DFT results

WC predicts that RbVOBr3Cl [P1] (remark: doubtful: it includes the strain energy of another functional's geometry) has an energy of mixing from RbVOBr4 and RbVOCl4 in the C2 structure of -0.566 meV/atom.